First-principles data

At the rev-vdW-DF2 level, the reaction NiCp(NO)* → Ni(cyclo[CCHCHCHCH])(NO)* + H* on Ni/Si-terminated NiSi(010) (axes b < a < c) (remark: this method missed its lab check) shows a forward barrier E$_{a}$,fwd, referenced to the adsorbed reactant of 1.38 eV and a saddle-point energy with respect to the gaseous reactant of -1.45 eV. According to r²SCAN with semicore states, an O atom (bonded to 1 In, 1 Ga and 1 Zn at 1.92 to 2.06 Å) in amorphous 3:1:1 indium-gallium-zinc oxide (defect-free, melt-quenched sample 7) (remark: such values missed their lab check; a learned potential made the glass) has a ¹⁷O quadrupolar coupling constant C_Q of 4.17 MHz.